Calculated properties

formula  space group  theory  result
TlAl3(BO3)4  C2/c  r²SCAN+rVV10  CB to CB+1 separation ΔE at the CBM k-point 0.50 eV; minimum splitting between the top two valence bands near the VBM 0.01 eV; smallest principal effective mass of holes 3.52 m₀; effective hole mass mh* along the direction of largest mass 40.52 m₀; magnitude of the exchange splitting of the valence band edge 0.00 eV; splitting between the top two valence bands at the VBM 0.25 eV
GeAs2O7  P-1, No. 2  r²SCAN+rVV10  CB to CB+1 separation ΔE at the CBM k-point 2.14 eV; minimum splitting between the top two valence bands near the VBM 0.02 eV; smallest principal effective mass of holes 3.24 m₀; effective hole mass mh* along the direction of largest mass 21.02 m₀; magnitude of the exchange splitting of the valence band edge 0.00 eV; splitting between the top two valence bands at the VBM 0.33 eV
Cm3TaO7  Cmcm, No. 63  r²SCAN+rVV10  CB to CB+1 separation ΔE at the CBM k-point 0.28 eV; minimum splitting between the top two valence bands near the VBM 0.00 eV; smallest principal effective mass of holes 18.15 m₀; effective hole mass mh* along the direction of largest mass 39.62 m₀; magnitude of the exchange splitting of the valence band edge 0.00 eV; splitting between the top two valence bands at the VBM 0.13 eV
Cd2(OH)2ClF  Pmc21  r²SCAN+rVV10  CB to CB+1 separation ΔE at the CBM k-point 1.95 eV; minimum splitting between the top two valence bands near the VBM 0.00 eV; smallest principal effective mass of holes 0.74 m₀; effective hole mass mh* along the direction of largest mass 25 m₀; magnitude of the exchange splitting of the valence band edge 0.00 eV; splitting between the top two valence bands at the VBM 0.03 eV
TlHo3(AsO4)4  Pmmn, No. 59  r²SCAN+rVV10  CB to CB+1 separation ΔE at the CBM k-point 0.31 eV; minimum splitting between the top two valence bands near the VBM 0.00 eV; smallest principal effective mass of holes 2.21 m₀; effective hole mass mh* along the direction of largest mass 7.95 m₀; magnitude of the exchange splitting of the valence band edge 0.00 eV; splitting between the top two valence bands at the VBM 0.20 eV
NaPrO2  I41/amd  r²SCAN+rVV10  CB to CB+1 separation ΔE at the CBM k-point 0.37 eV; minimum splitting between the top two valence bands near the VBM 0.00 eV; smallest principal effective mass of holes 0.66 m₀; magnitude of the exchange splitting of the valence band edge 0.00 eV; splitting between the top two valence bands at the VBM 0.00 eV
Ba6WH6O6  R-3, No. 148  r²SCAN+rVV10  CB to CB+1 separation ΔE at the CBM k-point 0.89 eV; minimum splitting between the top two valence bands near the VBM 0.61 eV; smallest principal effective mass of holes 0.78 m₀; effective hole mass mh* along the direction of largest mass 1.22 m₀; magnitude of the exchange splitting of the valence band edge 0.00 eV; splitting between the top two valence bands at the VBM 0.80 eV
Sn(SO4)F2  P2_1/c, No. 14  r²SCAN+rVV10  CB to CB+1 separation ΔE at the CBM k-point 0.65 eV; minimum splitting between the top two valence bands near the VBM 0.00 eV; smallest principal effective mass of holes 2.55 m₀; effective hole mass mh* along the direction of largest mass 12.73 m₀; magnitude of the exchange splitting of the valence band edge 0.00 eV; splitting between the top two valence bands at the VBM 0.14 eV
CaBi2O4  P4_2/mbc, No. 135  DFT-r2SCAN  CB to CB+1 separation ΔE at the CBM k-point 0.08 eV; minimum splitting between the top two valence bands near the VBM 0.00 eV; smallest principal effective mass of holes 2.12 m₀; effective hole mass mh* along the direction of largest mass 4.00 m₀; magnitude of the exchange splitting of the valence band edge 0.00 eV; splitting between the top two valence bands at the VBM 0.00 eV
calcium oxide (CaO)  Cmcm, No. 63  DFT-r2SCAN  CB to CB+1 separation ΔE at the CBM k-point 1.74 eV; minimum splitting between the top two valence bands near the VBM 0.09 eV; smallest principal effective mass of holes 0.43 m₀; effective hole mass mh* along the direction of largest mass 3.67 m₀; magnitude of the exchange splitting of the valence band edge 0.00 eV; splitting between the top two valence bands at the VBM 0.44 eV
BaSr2As2S6  Cc  DFT-r2SCAN  CB to CB+1 separation ΔE at the CBM k-point 0.30 eV; minimum splitting between the top two valence bands near the VBM 0.00 eV; smallest principal effective mass of holes 1.61 m₀; effective hole mass mh* along the direction of largest mass 3.97 m₀; magnitude of the exchange splitting of the valence band edge 0.00 eV; splitting between the top two valence bands at the VBM 0.17 eV
Mg2SnSiP4  I-4, No. 82  r²SCAN+rVV10  CB to CB+1 separation ΔE at the CBM k-point 0.56 eV; minimum splitting between the top two valence bands near the VBM 0.02 eV; smallest principal effective mass of holes 0.66 m₀; effective hole mass mh* along the direction of largest mass 0.81 m₀; magnitude of the exchange splitting of the valence band edge 0.00 eV; splitting between the top two valence bands at the VBM 0.08 eV
NaNbO3  R3c  r²SCAN+rVV10  CB to CB+1 separation ΔE at the CBM k-point 0.00 eV; minimum splitting between the top two valence bands near the VBM 0.00 eV; smallest principal effective mass of holes 3.94 m₀; effective hole mass mh* along the direction of largest mass 3.96 m₀; magnitude of the exchange splitting of the valence band edge 0.00 eV; splitting between the top two valence bands at the VBM 0.00 eV
chalcopyrite beryllium silicon nitride  I-42d, No. 122  DFT-r2SCAN  CB to CB+1 separation ΔE at the CBM k-point 2.72 eV; minimum splitting between the top two valence bands near the VBM 0.00 eV; smallest principal effective mass of holes 1.10 m₀; effective hole mass mh* along the direction of largest mass 1.10 m₀; magnitude of the exchange splitting of the valence band edge 0.00 eV; splitting between the top two valence bands at the VBM 0.02 eV
gallium arsenate (GaAsO4)  Pnma, No. 62  r²SCAN+rVV10  CB to CB+1 separation ΔE at the CBM k-point 2.43 eV; minimum splitting between the top two valence bands near the VBM 0.00 eV; smallest principal effective mass of holes 1.95 m₀; effective hole mass mh* along the direction of largest mass 4.97 m₀; magnitude of the exchange splitting of the valence band edge 0.00 eV; splitting between the top two valence bands at the VBM 0.07 eV
Ge3SiO8  Cmmm  DFT-r2SCAN  CB to CB+1 separation ΔE at the CBM k-point 3.05 eV; minimum splitting between the top two valence bands near the VBM 0.75 eV; smallest principal effective mass of holes 1.21 m₀; effective hole mass mh* along the direction of largest mass 1.92 m₀; magnitude of the exchange splitting of the valence band edge 0.00 eV; splitting between the top two valence bands at the VBM 0.82 eV
InAsO4  Cmcm  r²SCAN+rVV10  CB to CB+1 separation ΔE at the CBM k-point 3.31 eV; minimum splitting between the top two valence bands near the VBM 0.24 eV; smallest principal effective mass of holes 0.94 m₀; effective hole mass mh* along the direction of largest mass 5.04 m₀; magnitude of the exchange splitting of the valence band edge 0.00 eV; splitting between the top two valence bands at the VBM 0.47 eV
alpha-alumina  R-3c, No. 167  DFT-r2SCAN  CB to CB+1 separation ΔE at the CBM k-point 2.98 eV; minimum splitting between the top two valence bands near the VBM 0.00 eV; smallest principal effective mass of holes 2.26 m₀; effective hole mass mh* along the direction of largest mass 4.61 m₀; magnitude of the exchange splitting of the valence band edge 0.00 eV; splitting between the top two valence bands at the VBM 0.04 eV
GeSi2O6  P4_2/mnm, No. 136  r²SCAN+rVV10  CB to CB+1 separation ΔE at the CBM k-point 0.99 eV; minimum splitting between the top two valence bands near the VBM 0.58 eV; smallest principal effective mass of holes 1.16 m₀; effective hole mass mh* along the direction of largest mass 1.81 m₀; magnitude of the exchange splitting of the valence band edge 0.00 eV; splitting between the top two valence bands at the VBM 0.87 eV
MgSnF6  P-31c  r²SCAN+rVV10  CB to CB+1 separation ΔE at the CBM k-point 1.33 eV; minimum splitting between the top two valence bands near the VBM 0.00 eV; smallest principal effective mass of holes 11.33 m₀; effective hole mass mh* along the direction of largest mass 12.51 m₀; magnitude of the exchange splitting of the valence band edge 0.00 eV; splitting between the top two valence bands at the VBM 0.00 eV
Mg5Zn7O12  Pm, No. 6  r²SCAN+rVV10  CB to CB+1 separation ΔE at the CBM k-point 2.84 eV; minimum splitting between the top two valence bands near the VBM 0.00 eV; smallest principal effective mass of holes 3.55 m₀; effective hole mass mh* along the direction of largest mass 4.29 m₀; magnitude of the exchange splitting of the valence band edge 0.00 eV; splitting between the top two valence bands at the VBM 0.00 eV
CsPrMgTe3  Cmcm, No. 63  r²SCAN+rVV10  CB to CB+1 separation ΔE at the CBM k-point 0.39 eV; minimum splitting between the top two valence bands near the VBM 0.00 eV; smallest principal effective mass of holes 0.24 m₀; effective hole mass mh* along the direction of largest mass 4.11 m₀; magnitude of the exchange splitting of the valence band edge 0.00 eV; splitting between the top two valence bands at the VBM 0.10 eV
zinc orthotitanate (Zn2TiO4)  R-3, No. 148  r²SCAN+rVV10  CB to CB+1 separation ΔE at the CBM k-point 0.78 eV; minimum splitting between the top two valence bands near the VBM 0.01 eV; smallest principal effective mass of holes 3.59 m₀; effective hole mass mh* along the direction of largest mass 5.80 m₀; magnitude of the exchange splitting of the valence band edge 0.00 eV; splitting between the top two valence bands at the VBM 0.08 eV
Sn6SiO8  P6_3mc, No. 186  DFT-r2SCAN  CB to CB+1 separation ΔE at the CBM k-point 0.71 eV; minimum splitting between the top two valence bands near the VBM 0.00 eV; smallest principal effective mass of holes 3.74 m₀; effective hole mass mh* along the direction of largest mass 4.00 m₀; magnitude of the exchange splitting of the valence band edge 0.00 eV; splitting between the top two valence bands at the VBM 0.15 eV